Relaxed structures from a DFT study of W(NtBu)2(NMe2)2 adsorbed on fluorinated bixbyite Y2O3(111), with 3.1 bridging F per nm²

They can include metastable forms and reference structures, such as a clean host or a free molecule. Learned potentials proposed many of the starting structures, and made any amorphous part.

A slab (C12F12H30N4O66WY48), relaxed in r2SCAN+rVV10 with the first 43 atoms held:
173
Lattice="14.9658 0 0 -7.4829 12.9608 0 0 0 33" pbc="T T F"
F 4.047 0.017 5.001
F 12.923 3.493 5
F 5.474 9.456 5.006
F 0.049 6.609 5.212
F -1.782 9.61 5.212
F 1.732 9.696 5.212
O 3.622 6.319 5.573
O -3.82 6.661 5.574
O 0.197 12.935 5.573
O 10.936 0.109 5.799
O 9.258 3.16 5.781
O 2.113 3.43 5.799
O 5.593 3.358 5.781
O 7.597 6.435 5.781
O 9.4 9.412 5.8
Y -1.974 5.538 6.064
Y 3.67 8.479 6.064
Y -1.698 11.896 6.064
Y 3.773 2.04 6.223
Y 7.346 2.067 6.154
Y 11.31 2.242 6.223
Y 9.499 5.325 6.154
Y 5.602 5.561 6.154
Y 7.366 8.671 6.223
Y 0 8.637 6.348
Y 1.764 5.469 6.401
Y -3.626 8.694 6.401
Y 1.86 11.75 6.401
Y 0.272 2.369 6.498
Y -5.563 11.536 6.499
Y 5.291 12.004 6.497
O 1.866 0.789 6.745
O 13.347 1.215 6.743
O 7.237 10.947 6.746
O 5.519 0.789 7.097
O 11.52 4.381 7.097
O -0.263 4.499 7.071
O 5.409 7.783 7.095
O 3.713 10.479 7.072
O -3.451 10.934 7.072
O -1.658 7.551 7.281
O 1.77 7.746 7.28
O -0.112 10.617 7.281
O 7.576 2.33 8.289
O 5.688 5.239 8.303
O 9.168 5.409 8.291
O 11.035 1.956 8.446
O 3.651 2.429 8.455
O 7.748 8.597 8.463
O 2.045 5.147 8.616
O -4.028 8.623 8.616
O 2.018 12.143 8.623
O 0.25 2.139 8.714
O -5.757 11.663 8.73
O 5.488 12.093 8.732
Y 2.126 0.935 9.076
Y 13.088 1.37 9.08
Y 7.218 10.651 9.115
Y 5.634 1.33 9.175
Y 10.986 4.219 9.181
Y 5.813 7.423 9.202
Y 0.002 4.326 9.287
Y 7.476 4.325 9.334
Y -3.734 10.788 9.301
Y 3.724 10.782 9.347
Y 9.149 1.233 9.425
Y 9.335 7.314 9.435
Y 3.972 4.431 9.467
Y 1.896 7.28 9.519
Y -2.095 7.696 9.516
Y 0.26 10.942 9.506
O -0.222 6.486 9.894
O 1.974 9.495 9.894
O -1.729 9.925 9.884
O 4.032 0.005 9.989
O 12.929 3.49 9.975
O 7.218 0.072 10.141
O 5.464 9.464 10.08
O 11.314 6.221 10.167
O 3.946 6.681 10.2
O 7.405 6.347 10.33
O 5.778 3.212 10.354
O 9.269 3.414 10.363
O 13.178 0.903 11.294
O 1.677 1.117 11.297
O 7.592 10.963 11.355
O 9.585 0.872 11.497
O 0.254 4.099 11.488
O 9.444 7.857 11.53
O -4.021 10.64 11.539
O 3.422 4.239 11.574
O 3.709 11.064 11.649
O 1.681 7.409 11.825
O -1.837 7.83 11.838
O 0.259 10.694 11.816
Y -0.203 6.223 12.127
Y -1.903 10.051 12.11
Y 0.015 0.027 12.183
Y -1.766 3.164 12.176
Y 2.096 9.56 12.216
Y -3.86 12.893 12.195
Y 5.622 9.928 12.333
Y 7.597 0.005 12.369
Y -3.739 6.608 12.395
Y 1.932 3.051 12.533
Y 9.371 3.079 12.507
Y 5.46 3.279 12.49
Y 3.63 6.301 12.473
Y 7.656 6.563 12.465
Y 9.181 9.708 12.546
Y 11.291 0.181 12.558
O 5.752 5.43 12.718
O -2.077 5.207 12.81
O -1.916 12.191 12.79
O 7.373 2.214 12.871
O 9.404 5.285 12.877
O 3.788 1.953 13.077
O 11.357 2.325 13.064
O 4.05 8.492 13.101
O 7.271 8.656 13.086
F 5.83 12.05 13.314
F -0.059 2.016 13.383
F -5.707 12.006 13.379
F 1.721 5.175 13.497
F -4.029 8.629 13.622
F 1.892 12.368 13.675
H -0.638 8.703 13.89
H -0.403 10.458 14.233
H 6.02 7.315 14.72
N 1.88 9.033 14.736
C -0.539 9.467 14.673
N 4.056 6.57 14.988
N 4.857 10.233 15.028
H 3.249 11.613 15.043
H 5.93 5.596 15.076
W 3.616 8.598 15.156
C 5.488 6.566 15.32
H -1.461 9.463 15.259
H 0.241 7 15.433
H 6.669 9.198 15.386
H 4.864 12.309 15.379
H 6.777 10.956 15.46
C 4.207 11.443 15.535
H 3.723 4.595 15.631
C 0.661 9.123 15.559
H 2.304 5.645 15.698
C 6.142 10.095 15.71
C 3.378 5.615 15.857
H 0.963 11.188 16.114
C 0.377 7.765 16.205
H 5.654 6.779 16.381
C 0.795 10.227 16.606
H 4.014 11.38 16.614
H 1.208 7.46 16.834
H -0.532 7.805 16.811
H 6.024 10.074 16.803
H 3.592 5.813 16.916
N 3.631 8.555 16.932
H -0.112 10.297 17.212
H 1.639 10.021 17.258
H 5.957 8.187 18.236
C 3.808 8.509 18.365
H 5.021 6.698 18.459
H 2.486 6.799 18.64
H 4.806 10.438 18.561
C 5.09 7.751 18.736
H 3.043 10.533 18.673
H 1.689 8.364 18.864
C 3.915 9.933 18.935
C 2.613 7.809 19.03
H 5.251 7.807 19.815
H 3.981 9.886 20.024
H 2.782 7.741 20.107

A slab (C12F12H30N4O66WY48), relaxed in r2SCAN+rVV10 with the first 43 atoms held:
173
Lattice="14.9658 0 0 -7.4829 12.9608 0 0 0 33" pbc="T T F"
F 4.047 0.017 5.001
F 12.923 3.493 5
F 5.474 9.456 5.006
F 0.049 6.609 5.212
F -1.782 9.61 5.212
F 1.732 9.696 5.212
O 3.622 6.319 5.573
O -3.82 6.661 5.574
O 0.197 12.935 5.573
O 10.936 0.109 5.799
O 9.258 3.16 5.781
O 2.113 3.43 5.799
O 5.593 3.358 5.781
O 7.597 6.435 5.781
O 9.4 9.412 5.8
Y -1.974 5.538 6.064
Y 3.67 8.479 6.064
Y -1.698 11.896 6.064
Y 3.773 2.04 6.223
Y 7.346 2.067 6.154
Y 11.31 2.242 6.223
Y 9.499 5.325 6.154
Y 5.602 5.561 6.154
Y 7.366 8.671 6.223
Y 0 8.637 6.348
Y 1.764 5.469 6.401
Y -3.626 8.694 6.401
Y 1.86 11.75 6.401
Y 0.272 2.369 6.498
Y -5.563 11.536 6.499
Y 5.291 12.004 6.497
O 1.866 0.789 6.745
O 13.347 1.215 6.743
O 7.237 10.947 6.746
O 5.519 0.789 7.097
O 11.52 4.381 7.097
O -0.263 4.499 7.071
O 5.409 7.783 7.095
O 3.713 10.479 7.072
O -3.451 10.934 7.072
O -1.658 7.551 7.281
O 1.77 7.746 7.28
O -0.112 10.617 7.281
O 7.599 2.303 8.318
O 5.702 5.216 8.31
O 9.167 5.381 8.305
O 7.763 8.583 8.45
O 11.02 1.935 8.483
O 3.66 2.435 8.467
O 2.045 5.151 8.617
O -4.04 8.612 8.607
O 1.995 12.158 8.633
O 0.25 2.144 8.71
O -5.755 11.672 8.712
O 5.502 12.099 8.707
Y 2.118 0.938 9.082
Y 13.095 1.36 9.078
Y 7.234 10.655 9.088
Y 5.648 1.334 9.204
Y 10.966 4.181 9.198
Y 5.827 7.401 9.183
Y 0.01 4.327 9.284
Y -3.745 10.792 9.284
Y 3.733 10.791 9.277
Y 7.492 4.303 9.383
Y 9.332 7.298 9.444
Y 9.122 1.217 9.546
Y 3.976 4.425 9.472
Y 1.859 7.302 9.502
Y -2.118 7.684 9.499
Y 0.221 10.951 9.519
O -0.239 6.487 9.875
O 1.968 9.531 9.883
O -1.758 9.908 9.878
O 4.02 0.015 9.967
O 12.945 3.482 9.968
O 5.491 9.449 9.985
O 3.906 6.703 10.145
O 7.206 0.055 10.21
O 11.303 6.198 10.164
O 7.41 6.347 10.343
O 5.824 3.204 10.439
O 9.263 3.375 10.454
O 13.199 0.868 11.305
O 1.64 1.109 11.316
O 7.609 10.987 11.324
O 0.281 4.14 11.503
O 9.457 7.859 11.543
O -4.073 10.665 11.487
O 3.82 11.153 11.454
O 3.432 4.264 11.57
O 9.474 0.852 11.703
O 1.607 7.48 11.831
O -1.859 7.802 11.82
O 0.175 10.609 11.869
Y -0.233 6.263 12.107
Y 2.195 9.678 12.122
Y -2.002 10.007 12.104
Y 0.002 -0.001 12.245
Y -1.73 3.165 12.154
Y 5.63 9.86 12.183
Y -3.884 12.911 12.158
Y 3.614 6.458 12.363
Y -3.757 6.586 12.376
Y 11.336 0.131 12.513
Y 1.945 3.091 12.549
Y 7.633 6.603 12.488
Y 9.178 9.73 12.538
Y 0.109 12.782 12.542
Y 5.394 3.417 12.596
Y 9.4 3.05 12.683
O 5.656 5.618 12.691
O -1.98 12.141 12.742
O -2.089 5.193 12.803
O 4.009 8.585 12.814
O 9.377 5.284 12.864
O 11.411 2.308 13.005
O 3.789 1.964 13.078
O 7.291 8.696 13.063
O 7.284 2.134 13.226
F -0.056 2.03 13.396
F 2.169 11.722 13.446
F 5.749 11.909 13.401
F -5.697 12.001 13.396
F -3.899 8.741 13.537
F 1.896 5.208 13.568
H 11.361 4.177 14.662
H 7.727 5.175 14.902
N 6.11 3.816 14.989
H 5.307 0.085 15.123
N 7.43 0.084 15.082
H 6.111 5.922 15.098
H 4.132 4.537 15.161
H -1.446 11.452 15.217
H 11.551 1.746 15.334
W 7.391 2.178 15.324
N 9.096 2.774 15.302
C 6.748 5.075 15.383
H 4.319 2.798 15.459
H 10.195 5.225 15.491
C -1.331 12.494 15.543
C 4.79 3.771 15.609
C 10.9 4.402 15.623
H 1.985 12.747 15.561
H 0.968 11.32 15.747
C 1.003 12.409 15.879
C 10.189 3.177 16.206
C 11.185 2.019 16.325
H 11.69 4.723 16.307
H 6.914 5.119 16.469
H -1.388 12.521 16.637
H 4.835 3.983 16.685
H 10.715 1.156 16.801
H 12.039 2.324 16.934
H 0.882 12.63 16.947
N 6.908 2.059 17.027
H 8.957 4.357 17.541
C 9.669 3.532 17.594
H 4.746 0.596 17.802
H 4.27 2.295 17.877
H 9.171 2.677 18.046
H 10.503 3.832 18.231
C 4.889 1.53 18.344
C 6.369 1.946 18.361
H 5.964 4.078 18.534
H -0.474 12.858 18.729
H 8.228 1.111 19.14
C 6.483 3.296 19.089
C 7.16 0.891 19.151
H 7.523 3.593 19.21
H 4.538 1.388 19.369
H 6.029 3.219 20.079
H 6.822 0.875 20.19

A slab (C12F12H30N4O66WY48), relaxed in r2SCAN+rVV10 with the first 43 atoms held:
173
Lattice="14.9658 0 0 -7.4829 12.9608 0 0 0 33" pbc="T T F"
F 4.047 0.017 5.001
F 12.923 3.493 5
F 5.474 9.456 5.006
F 0.049 6.609 5.212
F -1.782 9.61 5.212
F 1.732 9.696 5.212
O 3.622 6.319 5.573
O -3.82 6.661 5.574
O 0.197 12.935 5.573
O 10.936 0.109 5.799
O 9.258 3.16 5.781
O 2.113 3.43 5.799
O 5.593 3.358 5.781
O 7.597 6.435 5.781
O 9.4 9.412 5.8
Y -1.974 5.538 6.064
Y 3.67 8.479 6.064
Y -1.698 11.896 6.064
Y 3.773 2.04 6.223
Y 7.346 2.067 6.154
Y 11.31 2.242 6.223
Y 9.499 5.325 6.154
Y 5.602 5.561 6.154
Y 7.366 8.671 6.223
Y 0 8.637 6.348
Y 1.764 5.469 6.401
Y -3.626 8.694 6.401
Y 1.86 11.75 6.401
Y 0.272 2.369 6.498
Y -5.563 11.536 6.499
Y 5.291 12.004 6.497
O 1.866 0.789 6.745
O 13.347 1.215 6.743
O 7.237 10.947 6.746
O 5.519 0.789 7.097
O 11.52 4.381 7.097
O -0.263 4.499 7.071
O 5.409 7.783 7.095
O 3.713 10.479 7.072
O -3.451 10.934 7.072
O -1.658 7.551 7.281
O 1.77 7.746 7.28
O -0.112 10.617 7.281
O 7.594 2.327 8.309
O 5.718 5.242 8.304
O 9.175 5.428 8.316
O 11.026 1.947 8.467
O 3.654 2.427 8.456
O 7.774 8.577 8.483
O 2.049 5.151 8.606
O -4.047 8.606 8.634
O 1.989 12.157 8.619
O 0.256 2.135 8.709
O -5.748 11.672 8.709
O 5.49 12.098 8.706
Y 2.122 0.931 9.09
Y 13.096 1.357 9.075
Y 7.234 10.659 9.083
Y 5.641 1.342 9.185
Y 10.991 4.218 9.206
Y 5.85 7.409 9.192
Y 0.013 4.315 9.28
Y -3.735 10.792 9.285
Y 3.717 10.806 9.282
Y 7.5 4.332 9.378
Y 3.983 4.428 9.449
Y 9.145 1.236 9.478
Y 1.882 7.275 9.495
Y 9.346 7.291 9.543
Y -2.123 7.673 9.521
Y 0.222 10.93 9.511
O -0.226 6.481 9.869
O 1.966 9.503 9.871
O -1.756 9.901 9.893
O 4.037 0.019 9.988
O 12.954 3.466 9.952
O 5.462 9.472 9.964
O 7.204 0.045 10.168
O 11.301 6.205 10.22
O 3.943 6.685 10.171
O 5.782 3.235 10.36
O 9.286 3.446 10.442
O 7.401 6.338 10.423
O 13.203 0.847 11.298
O 1.655 1.092 11.327
O 7.621 10.999 11.301
O 0.304 4.106 11.484
O 3.447 4.256 11.546
O -4.082 10.672 11.476
O 3.718 11.129 11.505
O 9.546 0.852 11.571
O 9.493 7.779 11.706
O 1.643 7.433 11.817
O -1.83 7.796 11.847
O 0.205 10.624 11.853
Y -1.731 3.117 12.14
Y -0.205 6.224 12.093
Y 2.158 9.602 12.098
Y -1.995 10.019 12.134
Y 5.579 9.888 12.15
Y -3.87 12.899 12.187
Y -7.478 12.954 12.244
Y 3.646 6.405 12.388
Y 0.091 12.884 12.392
Y 11.31 0.137 12.542
Y 1.965 3.08 12.54
Y 5.445 3.312 12.501
Y -3.648 6.627 12.541
Y 9.173 9.741 12.535
Y 9.36 2.98 12.624
Y 7.589 6.644 12.631
O -2.059 5.144 12.689
O 7.313 2.135 12.817
O 4.012 8.549 12.814
O -1.953 12.142 12.817
O 5.682 5.478 12.929
O 7.225 8.75 12.948
O 11.407 2.281 13.023
O 3.806 1.961 13.061
O 9.302 5.249 13.237
F -0.045 2.021 13.398
F 5.742 11.898 13.391
F -5.703 11.979 13.411
F -3.731 8.931 13.514
F 1.896 5.195 13.555
F 2.01 12.102 13.62
H -1.715 7.803 14.517
H -0.979 6.165 14.558
N 9.321 3.334 15.146
H 7.246 3.758 15.14
N 11.24 6.095 15.07
N 8.217 6.961 15.083
H 9.685 8.482 15.077
C -1.402 6.974 15.156
H 7.635 2.06 15.291
W 9.572 5.413 15.326
H 6.208 7.523 15.338
H 7.983 9.037 15.263
H 6.478 5.785 15.389
C 8.715 8.264 15.531
H 11.268 2.672 15.562
C 7.955 3.059 15.603
H 10.019 1.428 15.712
C 6.9 6.745 15.689
H -0.637 7.335 15.846
C 10.248 2.489 15.892
H -1.807 4.41 15.876
C -2.591 6.415 15.954
H -3.237 8.416 16.46
C -2.12 5.13 16.637
H 8.858 8.294 16.619
H 7.864 3.148 16.688
H 6.944 6.785 16.785
H 10.173 2.667 16.976
C -2.998 7.481 16.972
N 9.393 5.38 17.095
H 12.042 4.687 17.22
H -1.272 5.33 17.297
H -3.875 7.153 17.521
H -2.185 7.669 17.677
H 7.058 4.74 18.254
C 9.127 5.366 18.515
H 7.889 7.162 18.572
H 8.164 3.417 18.67
H 9.613 7.482 18.794
H 10.636 3.853 18.924
C 7.929 4.466 18.851
C 8.807 6.784 19.02
H 11.209 5.513 19.148
C 10.356 4.846 19.276
H 7.672 4.575 19.907
H 8.672 6.761 20.104
H 10.128 4.781 20.342

A slab (C12F12H30N4O66WY48), relaxed in r2SCAN+rVV10 with the first 43 atoms held:
173
Lattice="14.9658 0 0 -7.4829 12.9608 0 0 0 33" pbc="T T F"
F 4.047 0.017 5.001
F 12.923 3.493 5
F 5.474 9.456 5.006
F 0.049 6.609 5.212
F -1.782 9.61 5.212
F 1.732 9.696 5.212
O 3.622 6.319 5.573
O -3.82 6.661 5.574
O 0.197 12.935 5.573
O 10.936 0.109 5.799
O 9.258 3.16 5.781
O 2.113 3.43 5.799
O 5.593 3.358 5.781
O 7.597 6.435 5.781
O 9.4 9.412 5.8
Y -1.974 5.538 6.064
Y 3.67 8.479 6.064
Y -1.698 11.896 6.064
Y 3.773 2.04 6.223
Y 7.346 2.067 6.154
Y 11.31 2.242 6.223
Y 9.499 5.325 6.154
Y 5.602 5.561 6.154
Y 7.366 8.671 6.223
Y 0 8.637 6.348
Y 1.764 5.469 6.401
Y -3.626 8.694 6.401
Y 1.86 11.75 6.401
Y 0.272 2.369 6.498
Y -5.563 11.536 6.499
Y 5.291 12.004 6.497
O 1.866 0.789 6.745
O 13.347 1.215 6.743
O 7.237 10.947 6.746
O 5.519 0.789 7.097
O 11.52 4.381 7.097
O -0.263 4.499 7.071
O 5.409 7.783 7.095
O 3.713 10.479 7.072
O -3.451 10.934 7.072
O -1.658 7.551 7.281
O 1.77 7.746 7.28
O -0.112 10.617 7.281
O 7.583 2.301 8.304
O 5.695 5.231 8.291
O 9.159 5.392 8.289
O 7.753 8.574 8.445
O 11.033 1.943 8.456
O 3.645 2.408 8.465
O 2.027 5.158 8.615
O -4.044 8.632 8.622
O 1.997 12.156 8.618
O 0.259 2.139 8.729
O -5.736 11.663 8.733
O 5.502 12.103 8.712
Y 2.13 0.921 9.114
Y 13.091 1.369 9.075
Y 7.231 10.646 9.08
Y 5.628 1.321 9.203
Y 10.993 4.209 9.177
Y 5.818 7.401 9.18
Y 0.005 4.329 9.3
Y 7.481 4.308 9.334
Y -3.718 10.79 9.346
Y 3.732 10.796 9.285
Y 3.961 4.425 9.436
Y 9.322 7.302 9.426
Y 9.138 1.22 9.472
Y 1.864 7.297 9.516
Y -2.124 7.71 9.508
Y 0.223 10.959 9.521
O -0.248 6.497 9.885
O 1.971 9.525 9.894
O -1.731 9.916 9.897
O 12.943 3.485 9.988
O 5.476 9.447 9.972
O 11.293 6.21 10.144
O -3.447 12.957 10.079
O 7.2 0.074 10.205
O 3.92 6.686 10.166
O 5.767 3.237 10.333
O 9.291 3.394 10.358
O 7.374 6.316 10.363
O 13.156 0.89 11.296
O 7.589 10.958 11.291
O 1.673 1.088 11.354
O 0.277 4.152 11.535
O 3.437 4.252 11.53
O 9.418 7.859 11.498
O 3.81 11.129 11.481
O 9.573 0.841 11.582
O -3.958 10.639 11.642
O 1.62 7.455 11.835
O -1.906 7.833 11.82
O 0.213 10.707 11.828
Y -0.261 6.282 12.112
Y 2.192 9.677 12.127
Y -1.756 3.17 12.194
Y 5.623 9.847 12.173
Y -1.855 9.991 12.224
Y 7.448 12.957 12.181
Y -3.926 12.859 12.328
Y 3.628 6.419 12.393
Y 11.165 6.575 12.37
Y 11.354 0.143 12.527
Y 1.967 3.094 12.541
Y 9.391 3.083 12.496
Y 5.454 3.348 12.467
Y 7.612 6.573 12.508
Y 0.197 12.948 12.478
Y 9.161 9.686 12.553
O 7.381 2.26 12.744
O -2.114 5.204 12.792
O 4.007 8.56 12.81
O 9.363 5.276 12.875
O 5.684 5.502 12.878
O 3.838 1.967 13.071
O 11.377 2.3 13.075
O 7.272 8.67 13.062
O -1.903 12.215 13.115
F -5.872 11.971 13.308
F -0.063 2.013 13.377
F 5.763 11.9 13.382
F 2.143 11.828 13.47
F 2.007 5.16 13.612
F -4.171 8.438 13.668
H 0.373 8.121 14.006
H -1.273 7.397 14.134
C -0.411 7.774 14.691
H 5.674 1.577 14.848
N -1.311 10.06 14.765
N 7.262 0.186 15
N -3.823 12.043 15.024
H 7.248 2.296 15.142
H -4.226 9.968 15.165
W -1.787 11.785 15.178
H 2.079 0.44 15.275
H 3.675 1.184 15.296
H 0.005 6.958 15.288
C 6.614 1.441 15.397
H -5.634 11.042 15.414
H 9.227 0.768 15.477
C 3.116 0.305 15.614
C -0.881 8.918 15.594
C -4.558 10.914 15.593
H 1.428 12 15.642
H -2.853 8.054 15.746
C 8.479 0.024 15.792
H 1.151 9.614 15.866
C -2.061 8.395 16.414
H 6.402 1.458 16.476
C 0.299 9.314 16.483
H 3.099 0.255 16.707
H -4.421 10.854 16.684
H 8.29 0.179 16.856
H -1.751 7.561 17.049
H -2.462 9.185 17.042
N -1.773 11.828 16.956
H 0.609 8.472 17.106
H 0.033 10.152 17.124
H 4.786 1.03 18.233
C -1.818 12.004 18.391
H 7.27 0.502 18.597
H 0.343 11.78 18.62
H -3.868 12.708 18.588
H -3.163 10.325 18.727
C 4.627 0.103 18.785
H -1.448 9.914 18.905
C -0.453 12.454 18.936
C -2.197 10.686 19.083
H 4.709 0.316 19.853
H -0.484 12.464 20.027
H -2.271 10.85 20.16

The free adsorbate (C12H30N4W), relaxed in r2SCAN+rVV10:
47
C12H30N4W
W 0.505 -0.056 -0.593
C -2.83 1.509 0.33
C -2.625 0.368 -0.673
C -3.289 0.724 -2.008
C -3.223 -0.931 -0.122
N -1.219 0.178 -0.899
H -2.384 2.43 -0.051
H -2.35 1.264 1.279
H -3.893 1.681 0.509
H -3.132 -0.075 -2.734
H -4.364 0.869 -1.877
H -2.862 1.645 -2.41
H -2.745 -1.192 0.824
H -3.059 -1.749 -0.825
H -4.297 -0.822 0.044
C -0.292 -0.849 3.029
C 0.989 -0.172 2.534
C 1.056 1.267 3.058
C 2.213 -0.962 3.016
N 1.002 -0.143 1.099
H -1.166 -0.289 2.693
H -0.361 -1.863 2.631
H -0.307 -0.899 4.12
H 1.961 1.759 2.698
H 0.194 1.835 2.705
H 1.063 1.279 4.15
H 2.172 -1.986 2.641
H 2.246 -0.992 4.107
H 3.13 -0.497 2.652
C 2.136 -2.563 -1.005
N 1.004 -1.761 -1.432
C 0.298 -2.376 -2.539
H 2.868 -2.677 -1.817
H 2.635 -2.101 -0.155
H 1.811 -3.571 -0.711
H -0.043 -3.386 -2.269
H 0.95 -2.475 -3.419
H -0.569 -1.781 -2.817
C 2.714 1.996 -0.916
N 1.448 1.472 -1.392
C 0.958 2.213 -2.539
H 3.048 1.449 -0.036
H 2.62 3.058 -0.652
H 3.491 1.917 -1.69
H -0.009 1.83 -2.858
H 1.656 2.141 -3.384
H 0.847 3.279 -2.294
